DFT results

Crystal  Symmetry  Method  Remark  Excess enthalpy over a mechanical mixture of I-42m Cs3TcO4 and I-42m Rb3TcO4 [meV/atom]
TcRbCs2O4  I-42m, no. 121  DFT-LDA  doubtful: it includes the strain energy of another functional's geometry  15.10
TcRb2CsO4  I-42m, no. 121  MACE-MPA-0 (machine-learned potential)  doubtful: the cell and its end members may not have kept one structure  -11.89